DFT results

We ran DFT (PBEsol) on ordered Ga0.625Al0.375P0.625As0.375 (P3m1) (remark: doubtful) and found that its κL along the c axis at 300 K is 20.28 W/(m K). We ran DFT-LDA on Pt2Si (I4/mmm) (+5.4% shear, axes [110] and [001]) and found that its lowest zone-center optical phonon frequency (negative if imaginary) is 137.8 1/cm.